{"compound": "Yb2SO", "space_group": "P4/mmm", "system": "+2% biaxial strain in the (001) plane", "method": "MACE-MPA-0+D3(BJ) (machine-learned potential)", "average volume per atom [A^3/atom]": 18}